Computed values

DFT (r2SCAN) predicts that Cr₄C₃N (P6̄m2) has a volume per atom of 8.1 Å3/atom.

Meep, on r2SCAN gives InGaAl₂Bi₃As (Pmm2) a 365 nm extinction ratio as a wire-grid polarizer of 58.5 dB and a transmission of the wire grid at 365 nm of 59 %.

r2SCAN, from the optical spectrum predicts that LiHf₃N₄ (Pm3̄m) has a free-carrier plasma frequency ω_p of 5.37 eV.

hybrid DFT (HSE06) gives gold monosulfide (P2₁/c) a computed minimum direct energy gap of 1.59 eV.

DFT (r2SCAN) predicts that BaCaMgWN₄ (P2₁/c) has a lattice thermal conductivity along the a axis at 300 K from the Boltzmann transport equation with r2SCAN of 3.13 W/m·K, a κ_lat,b (300 K, BTE, r2SCAN) of 4.97 W/m·K, a r2SCAN BTE lattice thermal conductivity along c at 300 K of 3.60 W/m·K, a MFP below which phonons contribute 50% of κ_lat at 300 K (r²SCAN, BTE) of 32.3 nm, an average lattice thermal conductivity κ_L at 300 K without isotope scattering (Boltzmann transport equation, r2SCAN) of 3.90 W/m·K and a four-phonon contribution to the total scattering rate of heat-carrying phonons at 300 K (BTE, r2SCAN) of 7.4 %.

DFT (r2SCAN) gives the (100) surface of monoclinic GaAlO3 (C2/m) a surface formation energy of 0.84 J/m2.

Boltzmann equation in the hybrid HSE06 gives GeVO₄ (I4₁md) (temperature: 300) a mean relative phonon linewidth at 300 K (BTE, HSE06) of 1.87 %.

Boltzmann equation in the hybrid HSE06 predicts that tristrontium uranate (P2₁/c) (temperature: 300) has an average lattice thermal conductivity at 300 K from the Boltzmann transport equation (HSE06) of 1.64 W/m·K, a phonon thermal conductivity κ_ph in the direction where it is lowest, from the Boltzmann equation with HSE06 at 300 K of 1.58 W/m·K, an anisotropy factor κ_lat(max)/κ_lat(min) at T = 300 K from the BTE with the HSE06 hybrid functional of 1.07, a mean relative phonon linewidth at 300 K (HSE06) of 5.6 % and a relative coherence contribution to the lattice thermal conductivity at 300 K (BTE, HSE06) of 28.71 %.

DFT (r2SCAN) gives the (10-14) surface of Tl2MgNiAl14F48 (R3m) (remark: may be polar) a surface formation energy of 0.78 J/m2.

DFT (r2SCAN) predicts that Sr₃W₅N₁₂ (I4₁32) has a volume per atom of 14.0 Å3/atom.

DFT (r2SCAN) gives Sm₂MnN₂ (I4/mmm) (remark: 4f moments left out) a magnetization M of 0.00 μ_B/atom.

optB86b-vdW gives Ti₂CH₂ (P3̄m1) a ρ of 4.41 g cm⁻³, an energy above the lowest-energy combination of other phases of -102 meV atom⁻¹ and an electronic DOS g(E_F) of 0.18 per eV per atom.

Boltzmann equation in r2SCAN gives rock-salt scandium mononitride a fraction of the phonon thermal conductivity carried by interband tunneling at 300 K (r2SCAN BTE) of 0.46 %, a κ_ph anisotropy ratio (max/min, 300 K, r2SCAN-BTE) of 1.00, a lowest principal lattice thermal conductivity at 300 K from the phonon Boltzmann equation with r2SCAN force constants of 39.35 W/m·K, a r2SCAN BTE mode-averaged phonon linewidth normalized by frequency at 300 K of 1.26 % and a Tr(κ_L)/3 (r2SCAN, T = 300 K) of 39.35 W/m·K. In experiments on it, the thermal conductivity is 27.9 W/(m K) (cubic).

PBEsol, with the gap widened to HSE06's predicts that 2H-carborundum has an optical dielectric constant ε_∞ with the gap opened to match HSE06 of 6.4 and a static dielectric constant ε_0 with a scissor correction to the HSE06 gap of 9.9.

DFT (r2SCAN) predicts that Cu₄CdSn (F4̄3m) has a magnetization M of 0.00 μ_B/atom.

DFT-PBEsol predicts that Cs₆CdTl₆Ge₆(011̄2) surface (R3̄) (remark: perhaps lowered by a distortion) has a surface formation energy of 0.16 J/m2.

Boltzmann equation in r2SCAN gives double perovskite Ba2MgWO6 (Fm-3m) (temperature: 300) a Tr(κ_L)/3 (r2SCAN, T = 300 K) of 7.36 W/m·K, a lowest principal lattice thermal conductivity at 300 K from the phonon Boltzmann equation with r2SCAN force constants of 7.36 W/m·K, a κ_ph anisotropy ratio (max/min, 300 K, r2SCAN-BTE) of 1.00, a r2SCAN BTE mode-averaged phonon linewidth normalized by frequency at 300 K of 1.60 % and a fraction of the phonon thermal conductivity carried by interband tunneling at 300 K (r2SCAN BTE) of 4.00 %.

DFT (r2SCAN) predicts that SrLu₃AlSiO₉ (P2₁/c) has a ρ of 6.75 g cm⁻³, an energy above the lowest-energy combination of other phases of 35 meV atom⁻¹ and a cohesive energy of 6.79 eV per atom.

DFT (r2SCAN) predicts that PdAg₃H (P4/mmm) has a formation energy from the elements of -0.01 eV per atom.

r2SCAN+rVV10 gives Tl₂Ge₂Te₃ (C2/c) a volume per atom of 31.8 Å3/atom.

DFT (r2SCAN) predicts that Sc₂PdSi₃ (Fmmm) has a bulk modulus B of 114 GPa.

r2SCAN+rVV10 gives Fe3RuS8 (R-3) a ρ of 5.38 g cm⁻³, an energy above the lowest-energy combination of other phases of 18 meV atom⁻¹ and a cohesive energy of 4.43 eV per atom.

hybrid DFT (HSE06) predicts that NdTeF (P4/nmm) (remark: 4f levels left out) has a computed minimum direct energy gap of 1.02 eV and a computed band gap including spin-orbit coupling of 0.71 eV.

DFT (r2SCAN) predicts that CaSc₃O₅ (Cmcm) has a volume per atom of 11.8 Å3/atom.